First-principles data

At the DD-PBE0 on r²SCAN geometries level, an Mo atom dissolved interstitially in amorphous Y2O3 (averaged over the lowest-energy site in each cell) (remark: not checked against measurements; a learned potential made the glass; an electronic state is unsure) shows a charge-state transition level (3+/2+) referenced to the VBM of 4.09 eV and a charge-state transition level (2+/+) referenced to the VBM of 4.15 eV.

According to RPBE, a single fluorine atom on the (10-10) face of ruthenium (remark: not checked against measurements; the program warned about an electronic state; the slab's magnetism may be an artefact) has an adatom adsorption energy, E_ads = E(slab+atom) − E(slab) − E(atom) of -4.039 eV.

At the RPBE//r²SCAN+rVV10 level, the removal of one surface atom as NbF3(g) on niobium (110) surface, bare before adsorption, with 4.3 × 10¹⁴ F atoms/cm² adsorbed (lateral cell area of 0.92 nm²) (remark: not checked against measurements; an upper bound) shows an E_rem, lowest value among the sites found, any ligands sourced from the surface of 5.47 eV.

At the HSE06-D3(BJ)//r²SCAN+rVV10 level, the etch step SOCl2(g) → Cl (on 2 Zn) + SOCl (on 1 O and 1 Zn), with the surface's Zn-O formed, and Zn-O parted (SOCl2 breaking its S-Cl bond) on bare wurtzite ZnO(10-10) (1.34 nm² cell) shows a calculated band gap of the thin slab before the reaction step, including surface states of 2.51 eV, a position of the slab's highest filled level prior to reaction, with the vacuum level set to zero of -6.72 eV and a position of the slab's lowest empty level prior to reaction, with the vacuum level set to zero of -4.22 eV.

At the rev-vdW-DF2 level, the reaction Ti(CH3CH(CH3)O)3* → Ti(CH3CH(CH3)O)2* + CH3CH(CH3)O* on Si/Ti-terminated Ti5Si3(0001) (remark: this method missed its lab check; the program warned about an electronic state) shows an Ea from the adsorbed reactant of 0.58 eV.

At the HSE06-D3(BJ)//r²SCAN+rVV10 with a CCSD(T) cluster correction level, the etch step (*NH)SiF3 + HCl(g) → *NH2 + SiClF3(g) (HCl breaking the last Si-N back bond) on α-cristobalite SiO2(101) slab terminated by 4.9 single Si–OH groups per nm² of surface (periodic slab with a lateral area of 1.63 nm²) (remark: r2SCAN+rVV10 missed its lab check on barriers; a higher saddle may lie on the way; the reference surface relaxed to a lower form; the saddle covers only a later part of the step) shows a reaction barrier measured from the adsorbed initial state of 0.31 eV, a saddle-point energy relative to the separated-reactant asymptote of -0.08 eV and an overall energy barrier (largest increase from any state to a subsequent one, including desorption) of 0.48 eV.

According to RPBE ΔSCF on r²SCAN+rVV10 geometries, a C atom (bonded to H, 2 C and Co; one of 3 alike) of intact adsorbed CoCp2 on clean Mo(110) surface (adsorbed at an areal density of 0.89/nm²) (remark: not checked against measurements; partly dissociated, with a bond stretched by over 18%) has a shift in C 1s core ionisation energy (binding energy plus adsorbate-free surface work function) relative to carbon attached to 4 H in CH4 gas of -2.31 eV.

According to r²SCAN molecular dynamics, the recoil ejection of Ta from the surface of clean Ta(100) surface (kick along the outward normal to the outermost Ta, 9 Ta-Ta bonds to the surface, 0.87 nm² cell at 0 K) (remark: this method missed its lab check on differences between elements' cohesive energies; from the kinematics of one elastic head-on hit from behind, so not a sputtering threshold) has a He ion energy at which the maximum energy transfer equals the threshold recoil energy of 111 eV, a Ne ion energy at which the maximum energy transfer equals the threshold recoil energy of 26.0 eV, an Ar ion energy at which the maximum energy transfer equals the threshold recoil energy of 15.8 eV, a Kr ion energy at which the maximum energy transfer equals the threshold recoil energy of 10.8 eV, a Xe ion energy at which the maximum energy transfer equals the threshold recoil energy of 9.62 eV and a threshold electron energy for knock-on ejection of 514 keV.

According to LC-ωPBE-D3(BJ)/SMD//B3LYP-D4, the aqueous cleavage of the Si-Ge bond of SiH2-Ge on an edge of a ten-atom cage cut from silicon and capped with H, as on a (100) face, with Si elsewhere (a cluster model of SiGe) by HF (with 3 extra explicit water molecules and 1 M etchant, via an associative route) (remark: this method missed its lab check) has a free energy of the pre-reaction complex with respect to the isolated reactants at 25 °C of 25.4 kJ/mol, a relative Gibbs energy of TS1 (Si-F bond forming and H transfer, 25 °C, separated reactants taken as zero) of 89.1 kJ/mol, a Gibbs energy change from the separated reactants to the first intermediate (adduct) at 25 °C of 82.0 kJ/mol, a ΔG(IM2) relative to isolated reactants (bond cleaved, new group on central atom, T = 25 °C) of 101.0 kJ/mol, a G(TS3, 2 H transfers) − ΣG(isolated reactants) at 25 °C of 93.8 kJ/mol and a product-complex free energy at 25 °C, referenced to the free reactants of -5.9 kJ/mol.

According to ωB97M-V/SMD//B3LYP-D4 with no outer waters, the reaction [Ge(C3H2O4)(OH)4]²⁻ + C3H4O4 ⇌ [Ge(C3H2O4)2(OH)2]²⁻ + 2 H2O in aqueous solution (ligand, in any protonation state: malonate) (remark: not checked against measurements, and ωB97M-V/SMD's mean absolute error on binding constants is 9.3 log units) has a log K value for the reaction at 25 °C of 9.8 and a ΔG°_rxn(25 °C) of -56.1 kJ/mol.

At the r²SCAN+rVV10 level, the etch step CHF3(g) → CHF2 (on 1 As) + F (on 1 In) (CHF3 breaking its C-F bond) on uncovered InAs (110) crystal face (periodic slab with a lateral area of 1.57 nm²) (remark: not checked against measurements) shows a reaction barrier measured from the adsorbed initial state of 1.26 eV, a saddle-point energy relative to the separated-reactant asymptote of 0.94 eV, a ΔE‡_rev of 1.41 eV and an overall energy barrier (largest rise from any state to a later one) of 1.26 eV.

According to r²SCAN+rVV10, polar orthorhombic (Pca21) HfO2 with Gd on 12.5% of the cation sites and compensating vacancies on 3.12% of the O sites (biaxially strained (-2%) (111) film, single Hf28Gd4O62 SQS, coherent polarization reversal through the tetragonal structure) (remark: not checked against measurements; the tetragonal structure is distorted; the reversed state isn't stable) has a barrier to reach the tetragonal phase of 43.7 meV per formula unit.

At the HSE06 on r²SCAN geometries level, a Zn atom (bonded to 4 O; to 5 O without the defect; 2.42 Å from the defect) at an O vacancy (charge +2; the missing O was bonded to 1 In, 2 Ga and 1 Zn; nearest metals In at 2.2 Å, Ga at 2.3 Å, Ga at 2.3 Å, Zn at 2.4 Å and Ga at 3.2 Å) in amorphous In-Ga-Zn oxide (In:Ga:Zn = 1:2:1) (remark: such values missed their lab check; a learned potential made the glass; includes a lasting rearrangement of the glass) shows a zinc-67 quadrupolar coupling C_Q of -24.0 MHz.

At the HSE06 on r²SCAN geometries level, an O atom (bonded to 1 In, 1 Ga and 2 Zn; 2.65 Å from the defect) at an O vacancy with one H 2.0 Å away (charge -1; as H on metal; the missing O was bonded to 1 In and 2 Ga; the metals nearest to the vacant site are Ga at 1.5 Å, In at 1.6 Å, Ga at 2.3 Å, Ga at 3.3 Å and Zn at 3.6 Å) in In-Ga-Zn oxide (amorphous, 1:4:1 metal atomic ratio) (remark: such values missed their lab check; a learned potential made the glass; metals trap two of the electrons, and in HSE06 such forms are almost never as stable as charge +1) shows a NQCC C_Q for ¹⁷O of 2.38 MHz.

According to optB86b-vdW on r²SCAN geometries, Sc migration by the vacancy mechanism in AuAl2 (Fm-3m) (on Al's site, paired with a vacancy of Al) (remark: not checked against measurements) has a solute–vacancy binding enthalpy at 0 K (positive when the pair is bound) of 0.12 eV.

According to rev-vdW-DF2, the SiBrN(CH3)2* → N(CH3)2* + SiBr* step on the Si-terminated ZrSi2(021) slab (bulk axes ordered c < a < b) (remark: this method missed its lab check) has an Ea from the adsorbed reactant of 0.42 eV.

According to HSE06 ΔSCF on r²SCAN geometries, an In atom (with a share of the trapped electrons; neighbours O at 2.09, 2.19, 2.23 and 2.26 Å; nearest metal Zn at 2.94 Å; 1.9 Å from the defect) at an O vacancy (charge 0; the missing O was bonded to 1 In and 2 Zn; nearest metals Zn at 1.6 Å, Zn at 1.6 Å, In at 1.9 Å, Zn at 3.3 Å and Zn at 3.4 Å) in amorphous In-Zn oxide (In:Zn = 1:2) (remark: not checked against measurements; a learned potential made the glass) has a ΔEB(In 3d) with respect to the pristine-film In average of 0.09 eV.

At the HSE06 level, lithium at the aluminum position (Li_Al) in wurtzite AlN (charge +1, spin 3/2, about C3v symmetry, nucleus: N with 4 Al at 1.88 to 1.90 Å, 2.93 Å from the atom with the most spin, mean of 6 alike) shows a site-projected net spin of p character (PAW sphere) of 0.033 electrons.

At the transition-state theory on rev-vdW-DF2//r²SCAN+rVV10 level, the reaction Si-H* + FeCp2 → Si-Fe(C5H5)* + CpH (ligand exchange on a hydrogen-ended surface) on dimerized Si(100)-(2×1), θ(H) = 1 ML, one H on every dimer atom (1.18 nm² slab cell) (remark: not checked against measurements; a spin crossing wasn't calculated; the products lie above the transition state) shows a log10[k(100 °C)/s⁻¹], starting from the adsorbed state of -12.6, a log10[k(200 °C)/s⁻¹], starting from the adsorbed state of -7.1, a log10[k(300 °C)/s⁻¹], starting from the adsorbed state of -3.5 and a log10[k(400 °C)/s⁻¹], starting from the adsorbed state of -1.0.

At the LDA level, (Sc, Mo):ZrO2, antipolar orthorhombic Pbca, Sc/(all cations) = 12.5%, Mo/(all cations) = 6.25% (fully relaxed, single Zr26Sc4Mo2O64 SQS) (remark: not checked against measurements) shows a smallest pseudocubic lattice constant of 4.966 Å, an intermediate edge length of the pseudocubic cell of 5.012 Å and a longest pseudocubic lattice parameter of 5.190 Å.

According to ωB97M-V with measured sublimation enthalpies and rev-vdW-DF2's formation energy of the solid, the reaction Ni(tmeda)Cl2(g) + 5 SiH2Cl2(g) → NiSi(s) + tmeda(g) + 4 SiHCl3(g) + 3 H2(g) (tmeda: tetramethylethylenediamine) (remark: this method missed its lab check) has a reaction enthalpy ΔH at T = 298 K of -1.78 eV.

According to HSE06, a regular Si-Si bond site near the interface in model 3 of the SiO2/Si(001) stack (1.5 Å on the Si side of interface 1, site with 1 O and 3 Si bonded neighbours) (remark: one site in one model) has a shortest distance across the site, Si-Si (charge state 0) of 2.31 Å.

According to r²SCAN, Ca on Ga's site next to interstitial Be in wurtzite GaN (P63mc) (charge +1) has an avg. Bader charge (2 N sites, 3.5 Å from defect center) of -1.67 e, an avg. Bader charge (2 Ga sites, 3.8 Å from defect center) of 1.59 e, a Ga Bader charge (one atom, 3.9 Å from the defect center) of 1.56 e and a N Bader charge (one atom, 4.5 Å from the defect center) of -1.61 e.

At the rev-vdW-DF2 level, the reaction TiCpCl3(g) + 7 SiH2I2(g) → TiSi2(s) + CpH(g) + 7/2 SiI4(g) + 3/2 SiCl2(g) + 13/2 H2(g) (remark: this method missed its lab check, putting depositions too far uphill) shows an electronic reaction energy ΔEr of 2.50 eV, a ΔG_rxn (200 °C, each gas at 1 bar) of 0.27 eV, a ΔG_rxn (300 °C, each gas at 1 bar) of -0.14 eV and a ΔG_rxn (400 °C, each gas at 1 bar) of -0.55 eV.